Calculated properties

With PBE0-D3(BJ)/SMD//B3LYP-D4, we obtain for Mo–N bond scission by H3PO4(aq) in the MoO2(OH)-NHMoO2OH cluster model of an oxidized Mo nitride surface (3 further explicit waters, etchant at 1 mol/L, a path on which the metal first binds the new group) (remark: this method missed its lab check; includes the metal's uptake of water; the metal may hold too few waters; forms with a further bridge, which can be much lower, were left out) a Gibbs energy of the reactant complex relative to the separated reactants (25 °C) of -0.1 kJ/mol, a Gibbs energy of the first transition state relative to the separated reactants (Mo-O forms, 25 °C) of -1.7 kJ/mol, a Gibbs energy of the first intermediate relative to the separated reactants (with the bond whole and a new group other than water on the metal, 25 °C) of -11.6 kJ/mol, a Gibbs energy of the second intermediate relative to the separated reactants (with the bond whole and a new group other than water on the metal, 25 °C) of -37.5 kJ/mol and a Gibbs energy of the product complex relative to the separated reactants (25 °C) of -69.6 kJ/mol.
With ωB97M-V/SMD//B3LYP-D4, we obtain for the aqueous oxidation of the Si-Si bond of SiH(SiH3)2-SiH3 (a cluster model of silicon) by H2O2 with H3O⁺ (3 further explicit waters, etchant at 1 mol/L, its parts already together, one-step oxidation) (remark: this method missed its lab check) a Gibbs energy of the reactant complex relative to the separated reactants (25 °C) of 26.5 kJ/mol and a Gibbs energy of the transition state relative to the separated reactants (2 Si-O bonds form, Si-Si breaks, O-O breaks and 3 H transfers, 25 °C) of 134.2 kJ/mol.
Calculations on water-induced Ge–H bond rupture in Ge(GeH3)(SiH3)2–H, a cluster model for SiGe, in aqueous solution (3 further explicit waters, in pure water, direct path with no adduct) with ωB97M-V/SMD//B3LYP-D4 (remark: this method missed its lab check) yield a Gibbs energy of the reactant complex relative to the separated reactants (25 °C) of 20.9 kJ/mol, a Gibbs energy of the transition state relative to the separated reactants (Ge-O forms, Ge-H breaks and H transfer, 25 °C) of 193.9 kJ/mol and a Gibbs energy of the product complex relative to the separated reactants (25 °C) of 29.1 kJ/mol.
Calculations on HF-induced splitting of In(OH)2(H2O)-PH2 (InP model cluster) at its In–P bond under aqueous conditions (1 further explicit water, etchant at 1 mol/L, a path on which the metal first binds the new group) with r²SCAN-D4/SMD//B3LYP-D4 (remark: this method missed its lab check; includes the metal's uptake of water; the metal may hold too few waters) yield a Gibbs energy of the reactant complex relative to the separated reactants (25 °C) of -21.7 kJ/mol, a Gibbs energy of the first transition state relative to the separated reactants (H transfer, 25 °C) of 49.5 kJ/mol, a Gibbs energy of the first intermediate relative to the separated reactants (with the bond whole and no new group other than water on the metal, 25 °C) of 19.1 kJ/mol, a Gibbs energy of the second transition state relative to the separated reactants (In-F forms, 25 °C) of 48.7 kJ/mol, a Gibbs energy of the second intermediate relative to the separated reactants (with the bond whole and a new group other than water on the metal, 25 °C) of 1.5 kJ/mol and a Gibbs energy of the third transition state relative to the separated reactants (In-P breaks, 25 °C) of 9.1 kJ/mol.
With PBE0-D3(BJ)/SMD//B3LYP-D4, we obtain for F⁻-induced Si–N bond scission in the SiCN model cluster SiF3-N(CH3)2 in water (3 further explicit waters, etchant at 1 mol/L, associative path) (remark: this method missed its lab check) a Gibbs energy of the reactant complex relative to the separated reactants (25 °C) of 40.0 kJ/mol, a Gibbs energy of the first intermediate relative to the separated reactants (adduct, 25 °C) of -5.7 kJ/mol, a Gibbs energy of the second intermediate relative to the separated reactants (adduct, 25 °C) of 23.0 kJ/mol, a Gibbs energy of the third intermediate relative to the separated reactants (adduct, 25 °C) of -63.9 kJ/mol, a Gibbs energy of the fourth transition state relative to the separated reactants (Si-N breaks, 25 °C) of -32.1 kJ/mol and a Gibbs energy of the product complex relative to the separated reactants (25 °C) of -68.8 kJ/mol.
With ωB97M-V/SMD//B3LYP-D4, we obtain for the aqueous oxidation of the Ge-Ge bond of Ge(OGeH3)(GeH3)2-GeH3 (a cluster model of germanium under its native oxide) by peracetic acid (3 further explicit waters, etchant at 1 mol/L, multistep oxidation) (remark: this method missed its lab check) a Gibbs energy of the reactant complex relative to the separated reactants (25 °C) of 16.9 kJ/mol, a Gibbs energy of the first transition state relative to the separated reactants (Ge-O forms, 25 °C) of 78.8 kJ/mol, a Gibbs energy of the intermediate relative to the separated reactants (adduct, 25 °C) of 20.3 kJ/mol and a Gibbs energy of the product complex relative to the separated reactants (25 °C) of -359.6 kJ/mol.
Calculations on the aqueous cleavage of the Si-Br bond of Si(SiH3)3-Br (a cluster model of silicon after a halogen's etch) by OH⁻ (2 further explicit waters, etchant at 1 mol/L, direct path with no adduct) with ωB97M-V/SMD//B3LYP-D4 (remark: this method missed its lab check) yield a Gibbs energy of the reactant complex relative to the separated reactants (25 °C) of 29.8 kJ/mol and a Gibbs energy of the product complex relative to the separated reactants (25 °C) of -97.0 kJ/mol.
Calculations on Si–N bond cleavage in Si(OH)F2-NHSiH3 (a silicon nitride cluster model) by HF2⁻ with NH4⁺ in aqueous solution (3 further explicit waters, etchant at 1 mol/L, its parts already together, associative path) with r²SCAN-D4/SMD//B3LYP-D4 (remark: this method missed its lab check) yield a Gibbs energy of the reactant complex relative to the separated reactants (25 °C) of 6.3 kJ/mol, a Gibbs energy of the first transition state relative to the separated reactants (Si-F forms, 25 °C) of 26.6 kJ/mol, a Gibbs energy of the first intermediate relative to the separated reactants (adduct, 25 °C) of -2.1 kJ/mol, a Gibbs energy of the second transition state relative to the separated reactants (2 H transfers, 25 °C) of 3.8 kJ/mol, a Gibbs energy of the second intermediate relative to the separated reactants (adduct, 25 °C) of -13.9 kJ/mol and a Gibbs energy of the third transition state relative to the separated reactants (Si-O forms, 25 °C) of 11.8 kJ/mol.
Calculations on the reaction SiF3-OGa(OH)2(H2O) + H2O assisted by H3PO4 (aqueous Si–O cleavage, Ga silicate cluster model) (3 further explicit waters, etchant at 1 mol/L, associative path) with ωB97M-V/SMD//B3LYP-D4 (remark: this method missed its lab check; includes the metal's uptake of water; the metal may hold too few waters; forms with a further bridge, which can be much lower, were left out) yield a Gibbs energy of the reactant complex relative to the separated reactants (25 °C) of -21.6 kJ/mol, a Gibbs energy of the first transition state relative to the separated reactants (Si-O forms, 25 °C) of 8.5 kJ/mol, a Gibbs energy of the first intermediate relative to the separated reactants (adduct, 25 °C) of -2.7 kJ/mol, a Gibbs energy of the second transition state relative to the separated reactants (2 H transfers, 25 °C) of 6.1 kJ/mol, a Gibbs energy of the second intermediate relative to the separated reactants (adduct, 25 °C) of -11.1 kJ/mol and a Gibbs energy of the product complex relative to the separated reactants (25 °C) of -27.4 kJ/mol.
Calculations on the aqueous cleavage of the Ga-O bond of Ga(OH)2(H2O)-OSn(OH)3 (a cluster model of an oxide of In, Ga, Zn or Sn, such as IGZO or ITO) by acid hydrolysis with H3O⁺ (3 further explicit waters, etchant at 1 mol/L, hydrolysis) with ωB97M-V/SMD//B3LYP-D4 (remark: this method missed its lab check; a structure keeps a stray imaginary mode; includes the metal's uptake of water; the metal may hold too few waters; forms with a further bridge, which can be much lower, were left out) yield a Gibbs energy of the reactant complex relative to the separated reactants (25 °C) of -77.3 kJ/mol.
Calculations on the Ge(OH)3-OSiH3 + HF2⁻ reaction (aqueous, Ge-O cleavage, SiGe oxide cluster model) (no further explicit waters, etchant at 1 mol/L, associative path) with ωB97M-V/SMD//B3LYP-D4 (remark: this method missed its lab check; with so few waters the separated reactants lie too high, so the etchant seems too reactive) yield a Gibbs energy of the reactant complex relative to the separated reactants (25 °C) of -3.4 kJ/mol, a Gibbs energy of the first transition state relative to the separated reactants (Ge-F forms, 25 °C) of 1.7 kJ/mol, a Gibbs energy of the intermediate relative to the separated reactants (adduct, 25 °C) of -8.3 kJ/mol, a Gibbs energy of the second transition state relative to the separated reactants (Ge-O breaks and H transfer, 25 °C) of 21.7 kJ/mol and a Gibbs energy of the product complex relative to the separated reactants (25 °C) of -29.8 kJ/mol.
With DLPNO-CCSD(T)/CBS//B3LYP-D4 plus ωB97M-V/SMD solvation, we obtain for the Ge(OH)3-OSiH3 + OH⁻ reaction (aqueous, Ge-O cleavage, SiGe oxide cluster model) (no further explicit waters, etchant at 1 mol/L, associative path) (remark: this method missed its lab check; with so few waters the separated reactants lie too high, so the etchant seems too reactive) a Gibbs energy of the reactant complex relative to the separated reactants (25 °C) of -57.6 kJ/mol, a Gibbs energy of the first transition state relative to the separated reactants (Ge-O forms and H transfer, 25 °C) of -7.5 kJ/mol, a Gibbs energy of the intermediate relative to the separated reactants (adduct, 25 °C) of -67.0 kJ/mol, a Gibbs energy of the second transition state relative to the separated reactants (Ge-O breaks, 25 °C) of -36.6 kJ/mol and a Gibbs energy of the product complex relative to the separated reactants (25 °C) of -50.5 kJ/mol.
With r²SCAN-D4/SMD//B3LYP-D4, we obtain for the attack of aqueous F⁻, accompanied by NH4⁺, on SiO2 (modeled by the Si(OSiH3)(OH)F-OSiH3 cluster) with rupture of the Si–O bond (3 further explicit waters, etchant at 1 mol/L, its parts already together, associative path) (remark: this method missed its lab check) a Gibbs energy of the reactant complex relative to the separated reactants (25 °C) of 10.3 kJ/mol, a Gibbs energy of the first intermediate relative to the separated reactants (adduct, 25 °C) of 0.4 kJ/mol, a Gibbs energy of the second intermediate relative to the separated reactants (adduct, 25 °C) of 60.0 kJ/mol, a Gibbs energy of the third transition state relative to the separated reactants (Si-O breaks, 25 °C) of 62.3 kJ/mol and a Gibbs energy of the product complex relative to the separated reactants (25 °C) of 9.6 kJ/mol.
Calculations on the aqueous cleavage of the B-O bond of [B(OH)F2-OSiH3]⁻ (a cluster model of borosilicate glass) by HF with H3O⁺ (3 further explicit waters, etchant at 1 mol/L, its parts already together, dissociative path) with ωB97M-V/C-PCM//B3LYP-D4 (remark: this method missed its lab check) yield a Gibbs energy of the reactant complex relative to the separated reactants (25 °C) of -30.7 kJ/mol and a Gibbs energy of the product complex relative to the separated reactants (25 °C) of -43.3 kJ/mol.
With ωB97M-V/C-PCM//B3LYP-D4, we obtain for the aqueous cleavage of the Si-O bond of Si(C(CH3)3)(CH3)2-OSiH3 (a cluster model of a silylated oxide or low-k film) by HF with H3O⁺ (3 further explicit waters, etchant at 1 mol/L, its parts already together, direct path with no adduct) (remark: this method missed its lab check) a Gibbs energy of the reactant complex relative to the separated reactants (25 °C) of 25.3 kJ/mol, a Gibbs energy of the transition state relative to the separated reactants (Si-F forms, Si-O breaks and 3 H transfers, 25 °C) of 102.8 kJ/mol and a Gibbs energy of the product complex relative to the separated reactants (25 °C) of 10.5 kJ/mol.
With ωB97M-V/SMD//B3LYP-D4, we obtain for acid hydrolysis of the Si–O bond in the SiO2 cluster model Si(OSiH3)F2-OSiH3 by aqueous H3O⁺ (no further explicit waters, etchant at 1 mol/L, associative path) (remark: this method missed its lab check; a structure keeps a stray imaginary mode; with so few waters the separated reactants lie too high, so the etchant seems too reactive) a Gibbs energy of the reactant complex relative to the separated reactants (25 °C) of 31.9 kJ/mol.
Calculations on Si-O bond scission in SiF3-OSn(OH)3 (Sn silicate cluster model) by aqueous F⁻ (3 further explicit waters, etchant at 1 mol/L, associative path) with PBE0-D3(BJ)/SMD//B3LYP-D4 (remark: this method missed its lab check; includes the metal's uptake of water; the metal may hold too few waters; forms with a further bridge, which can be much lower, were left out) yield a Gibbs energy of the reactant complex relative to the separated reactants (25 °C) of -36.4 kJ/mol, a Gibbs energy of the first transition state relative to the separated reactants (Si-F forms, 25 °C) of -20.9 kJ/mol, a Gibbs energy of the first intermediate relative to the separated reactants (adduct, 25 °C) of -40.2 kJ/mol, a Gibbs energy of the second transition state relative to the separated reactants (2 H transfers, 25 °C) of -21.3 kJ/mol, a Gibbs energy of the second intermediate relative to the separated reactants (adduct, 25 °C) of -38.6 kJ/mol and a Gibbs energy of the third transition state relative to the separated reactants (Si-O forms, 25 °C) of -18.7 kJ/mol.
With r²SCAN-D4/SMD//B3LYP-D4, we obtain for Hf-N cleavage by aqueous HF2⁻ etchant on surface-oxidized Hf nitride (surface cluster model HfF3-NHHf(OH)3) (3 further explicit waters, etchant at 1 mol/L, a path on which the metal first binds the new group) (remark: this method missed its lab check; includes the metal's uptake of water; the metal may hold too few waters; forms with a further bridge, which can be much lower, were left out) a Gibbs energy of the reactant complex relative to the separated reactants (25 °C) of -169.3 kJ/mol, a Gibbs energy of the first transition state relative to the separated reactants (Hf-F forms, 25 °C) of -142.2 kJ/mol, a Gibbs energy of the first intermediate relative to the separated reactants (with the bond whole and a new group other than water on the metal, 25 °C) of -229.7 kJ/mol, a Gibbs energy of the second transition state relative to the separated reactants (Hf-F forms and H transfer, 25 °C) of -206.9 kJ/mol, a Gibbs energy of the second intermediate relative to the separated reactants (with the bond whole and a new group other than water on the metal, 25 °C) of -265.5 kJ/mol and a Gibbs energy of the third transition state relative to the separated reactants (Hf-N breaks, 25 °C) of -201.8 kJ/mol.
With r²SCAN-D4/SMD//B3LYP-D4, we obtain for Ti–O bond cleavage in the titanium silicate cluster model Ti(OSiH3)2(OH)–OSiH3 by aqueous H2O2 with the reagent's O–O bond left intact (3 further explicit waters, etchant at 1 mol/L, a path on which the metal first binds the new group) (remark: this method missed its lab check; includes the metal's uptake of water; the metal may hold too few waters; forms with a further bridge, which can be much lower, were left out) a Gibbs energy of the reactant complex relative to the separated reactants (25 °C) of 9.0 kJ/mol, a Gibbs energy of the first transition state relative to the separated reactants (Ti-O forms, 25 °C) of 21.5 kJ/mol, a Gibbs energy of the first intermediate relative to the separated reactants (with the bond whole and a new group other than water on the metal, 25 °C) of 16.8 kJ/mol, a Gibbs energy of the second transition state relative to the separated reactants (3 H transfers, 25 °C) of 19.5 kJ/mol, a Gibbs energy of the second intermediate relative to the separated reactants (with the bond whole and a new group other than water on the metal, 25 °C) of -12.8 kJ/mol and a Gibbs energy of the third transition state relative to the separated reactants (2 H transfers, 25 °C) of -7.3 kJ/mol.
With ωB97M-V/SMD//B3LYP-D4, we obtain for OH⁻-induced splitting of SiF3-OSi(OH)3 (SiO2 model cluster) at its Si–O bond under aqueous conditions (no further explicit waters, etchant at 1 mol/L, associative path) (remark: this method missed its lab check; with so few waters the separated reactants lie too high, so the etchant seems too reactive) a Gibbs energy of the reactant complex relative to the separated reactants (25 °C) of -63.6 kJ/mol, a Gibbs energy of the first transition state relative to the separated reactants (Si-O forms and H transfer, 25 °C) of -57.8 kJ/mol, a Gibbs energy of the intermediate relative to the separated reactants (adduct, 25 °C) of -135.0 kJ/mol, a Gibbs energy of the second transition state relative to the separated reactants (Si-O breaks and H transfer, 25 °C) of -48.3 kJ/mol and a Gibbs energy of the product complex relative to the separated reactants (25 °C) of -93.8 kJ/mol.
Calculations on the aqueous cleavage of the Ge-Ge bond of GeH2(OH)-GeH3 (a cluster model of germanium) by F⁻ with NH4⁺ (3 further explicit waters, etchant at 1 mol/L, its parts already together, associative path) with ωB97M-V/C-PCM//B3LYP-D4 (remark: this method missed its lab check) yield a Gibbs energy of the reactant complex relative to the separated reactants (25 °C) of 28.8 kJ/mol, a Gibbs energy of the first intermediate relative to the separated reactants (adduct, 25 °C) of 35.5 kJ/mol, a Gibbs energy of the second transition state relative to the separated reactants (Ge-Ge breaks, 25 °C) of 110.0 kJ/mol, a Gibbs energy of the second intermediate relative to the separated reactants (with the bond broken and a new group on the center, 25 °C) of 105.5 kJ/mol, a Gibbs energy of the third transition state relative to the separated reactants (H transfer, 25 °C) of 118.6 kJ/mol and a Gibbs energy of the product complex relative to the separated reactants (25 °C) of 28.2 kJ/mol.
With ωB97M-V/SMD//B3LYP-D4, we obtain for the aqueous cleavage of the Si-O bond of SiF3-OSiH3 (a cluster model of SiO2) by HF2⁻ (2 further explicit waters, etchant at 1 mol/L, associative path) (remark: this method missed its lab check) a Gibbs energy of the reactant complex relative to the separated reactants (25 °C) of 22.4 kJ/mol, a Gibbs energy of the first intermediate relative to the separated reactants (adduct, 25 °C) of -20.0 kJ/mol, a Gibbs energy of the second transition state relative to the separated reactants (Si-F forms and H transfer, 25 °C) of -7.6 kJ/mol, a Gibbs energy of the second intermediate relative to the separated reactants (adduct, 25 °C) of -15.0 kJ/mol, a Gibbs energy of the third transition state relative to the separated reactants (2 H transfers, 25 °C) of -11.8 kJ/mol and a Gibbs energy of the third intermediate relative to the separated reactants (adduct, 25 °C) of -45.6 kJ/mol.
Calculations on Si-Ge bond oxidation in SiGe (modeled as a Si(GeH3)(OH)F-GeH3 cluster) by peracetic acid (PAA) in aqueous solution (3 further explicit waters, etchant at 1 mol/L, multistep oxidation) with PBE0-D3(BJ)/SMD//B3LYP-D4 (remark: this method missed its lab check) yield a Gibbs energy of the reactant complex relative to the separated reactants (25 °C) of 17.2 kJ/mol, a Gibbs energy of the first transition state relative to the separated reactants (Si-O forms and H transfer, 25 °C) of 44.7 kJ/mol, a Gibbs energy of the intermediate relative to the separated reactants (adduct, 25 °C) of 42.2 kJ/mol, a Gibbs energy of the second transition state relative to the separated reactants (Ge-O forms, Si-Ge breaks and O-O breaks, 25 °C) of 54.5 kJ/mol and a Gibbs energy of the product complex relative to the separated reactants (25 °C) of -442.9 kJ/mol.
Calculations on the Si–H bond-breaking reaction of the model silicon cluster Si(SiH3)3-H with water in the aqueous phase (no further explicit waters, etchant at 1 mol/L, direct path with no adduct) with DLPNO-CCSD(T)/CBS//B3LYP-D4 plus ωB97M-V/SMD solvation (remark: this method missed its lab check) yield a Gibbs energy of the reactant complex relative to the separated reactants (25 °C) of 11.4 kJ/mol, a Gibbs energy of the transition state relative to the separated reactants (Si-O forms, Si-H breaks and H transfer, 25 °C) of 203.4 kJ/mol and a Gibbs energy of the product complex relative to the separated reactants (25 °C) of -18.6 kJ/mol.
With PBE0-D3(BJ)/SMD//B3LYP-D4, we obtain for the oxidative attack of H2O2 on the Zn–S bond of the Zn(OH)(H2O)2–SH cluster model of ZnS in water (3 further explicit waters, etchant at 1 mol/L, multistep oxidation) (remark: this method missed its lab check; includes the metal's uptake of water; the metal may hold too few waters) a Gibbs energy of the reactant complex relative to the separated reactants (25 °C) of -13.7 kJ/mol, a Gibbs energy of the first transition state relative to the separated reactants (Zn-O forms and H transfer, 25 °C) of 19.2 kJ/mol, a Gibbs energy of the intermediate relative to the separated reactants (with the bond whole and a new group other than water on the metal, 25 °C) of -7.5 kJ/mol, a Gibbs energy of the second transition state relative to the separated reactants (Zn-O forms, S-O forms, Zn-S breaks, O-O breaks and H transfer, 25 °C) of 99.5 kJ/mol and a Gibbs energy of the product complex relative to the separated reactants (25 °C) of -164.1 kJ/mol.
With PBE0-D3(BJ)/SMD//B3LYP-D4, we obtain for the cleavage of the Ge-H bond of Ge(SiH3)3-H (a cluster model of SiGe) by HF with H3O⁺ in aqueous solution (3 further explicit waters, etchant at 1 mol/L, its parts already together, direct path with no adduct) (remark: this method missed its lab check) a Gibbs energy of the reactant complex relative to the separated reactants (25 °C) of 29.7 kJ/mol, a Gibbs energy of the transition state relative to the separated reactants (Ge-F forms, Ge-H breaks and 3 H transfers, 25 °C) of 141.4 kJ/mol and a Gibbs energy of the product complex relative to the separated reactants (25 °C) of 34.2 kJ/mol.
Calculations on HF2⁻-induced cleavage of the Sn-O bond in the Sn(OH)3-OSn(OH)2CH3 cluster model of a tin-oxo resist, in aqueous solution (3 further explicit waters, etchant at 1 mol/L, a path on which the metal first binds the new group) with r²SCAN-D4/SMD//B3LYP-D4 (remark: this method missed its lab check; includes the metal's uptake of water; the metal may hold too few waters; forms with a further bridge, which can be much lower, were left out) yield a Gibbs energy of the reactant complex relative to the separated reactants (25 °C) of -52.7 kJ/mol, a Gibbs energy of the first transition state relative to the separated reactants (Sn-F forms, 25 °C) of -34.7 kJ/mol, a Gibbs energy of the first intermediate relative to the separated reactants (with the bond whole and a new group other than water on the metal, 25 °C) of -94.6 kJ/mol, a Gibbs energy of the second transition state relative to the separated reactants (Sn-F forms, 25 °C) of -51.1 kJ/mol, a Gibbs energy of the second intermediate relative to the separated reactants (with the bond whole and a new group other than water on the metal, 25 °C) of -107.4 kJ/mol and a Gibbs energy of the third transition state relative to the separated reactants (Sn-O breaks, 25 °C) of -63.5 kJ/mol.
With ωB97M-V/C-PCM//B3LYP-D4, we obtain for Si-Si cleavage by HF2⁻(aq) in silicon modeled as the SiH3-SiH3 cluster (4 further explicit waters, etchant at 1 mol/L, associative path) (remark: this method missed its lab check) a Gibbs energy of the reactant complex relative to the separated reactants (25 °C) of 32.4 kJ/mol, a Gibbs energy of the first transition state relative to the separated reactants (Si-F forms, 25 °C) of 71.6 kJ/mol, a Gibbs energy of the first intermediate relative to the separated reactants (adduct, 25 °C) of 58.4 kJ/mol, a Gibbs energy of the second intermediate relative to the separated reactants (with the bond broken and a new group on the center, 25 °C) of 86.0 kJ/mol, a Gibbs energy of the third transition state relative to the separated reactants (2 H transfers, 25 °C) of 96.3 kJ/mol and a Gibbs energy of the product complex relative to the separated reactants (25 °C) of -76.0 kJ/mol.
Calculations on H3PO4-induced splitting of ScCl2(H2O)-NHSc(OH)2(H2O) (ScN model cluster) at its Sc–N bond under aqueous conditions (3 further explicit waters, etchant at 1 mol/L, a path on which the metal first binds the new group) with r²SCAN-D4/SMD//B3LYP-D4 (remark: this method missed its lab check; includes the metal's uptake of water; the metal may hold too few waters; forms with a further bridge, which can be much lower, were left out) yield a Gibbs energy of the reactant complex relative to the separated reactants (25 °C) of -117.3 kJ/mol, a Gibbs energy of the first transition state relative to the separated reactants (Sc-O forms, 25 °C) of -104.1 kJ/mol, a Gibbs energy of the intermediate relative to the separated reactants (with the bond whole and a new group other than water on the metal, 25 °C) of -148.0 kJ/mol and a Gibbs energy of the product complex relative to the separated reactants (25 °C) of -202.6 kJ/mol.
Calculations on solution-phase (water) cleavage of Si-H in cluster SiH(CH3)2-H representing H-rich SiC or SiCO, by HF2⁻ (3 further explicit waters, etchant at 1 mol/L, direct path with no adduct) with ωB97M-V/SMD//B3LYP-D4 (remark: this method missed its lab check) yield a Gibbs energy of the reactant complex relative to the separated reactants (25 °C) of 29.9 kJ/mol, a Gibbs energy of the transition state relative to the separated reactants (Si-F forms, Si-H breaks and H transfer, 25 °C) of 83.7 kJ/mol and a Gibbs energy of the product complex relative to the separated reactants (25 °C) of -50.0 kJ/mol.
Calculations on the aqueous cleavage of the Si-O bond of Si(OSiH3)2(CH3)-OSiH3 (a cluster model of a low-k organosilicate) by water (helped by acetic acid) (3 further explicit waters, etchant at 1 mol/L, associative path) with ωB97M-V/C-PCM//B3LYP-D4 (remark: this method missed its lab check) yield a Gibbs energy of the reactant complex relative to the separated reactants (25 °C) of 34.3 kJ/mol, a Gibbs energy of the intermediate relative to the separated reactants (adduct, 25 °C) of 79.7 kJ/mol, a Gibbs energy of the second transition state relative to the separated reactants (Si-O breaks and 2 H transfers, 25 °C) of 97.9 kJ/mol and a Gibbs energy of the product complex relative to the separated reactants (25 °C) of 39.1 kJ/mol.
Calculations on the H3PO4-assisted aqueous reaction of H2O with the ring cluster SiF2NH(SiH2NH)3 (a model of silicon nitride) that breaks the Si–N bond of SiF2-NH (3 further explicit waters, etchant at 1 mol/L, associative path) with LC-ωPBE-D3(BJ)/SMD//B3LYP-D4 (remark: this method missed its lab check) yield a Gibbs energy of the reactant complex relative to the separated reactants (25 °C) of 21.9 kJ/mol, a Gibbs energy of the first transition state relative to the separated reactants (Si-O forms, 25 °C) of 31.3 kJ/mol, a Gibbs energy of the first intermediate relative to the separated reactants (adduct, 25 °C) of 10.5 kJ/mol, a Gibbs energy of the second transition state relative to the separated reactants (H transfer, 25 °C) of 14.9 kJ/mol, a Gibbs energy of the second intermediate relative to the separated reactants (adduct, 25 °C) of -2.1 kJ/mol and a Gibbs energy of the third transition state relative to the separated reactants (Si-O forms, 25 °C) of 27.2 kJ/mol.